[MACE-MPA-0+D3(BJ) (machine-learned potential)] Al2Se2ClBr (Pmm2), neutral Li interstitial, under -1.2% of biaxial strain in the (001) plane (on the ordered crystal's own axes), 24-atom cell, from the pure elements: defect formation energy = -1.81 eV
[SevenNet-0+D3(BJ) (machine-learned potential)] 1T-HfS2 (P-3m1): energy of formation = -1.69 eV per atom
[DFT-PBEsol] Ga2Al2N3P (P3m1), neutral Li interstitial, 32-atom cell, from the pure elements: defect formation energy = 1.42 eV
[revPBE] hexagonal Ge3Sn (P63mc, no. 186), neutral Ge antisite on the Sn site, supercell size: 32 atoms: density of states within about 0.4 eV of the Fermi level = 0.074 states/eV per atom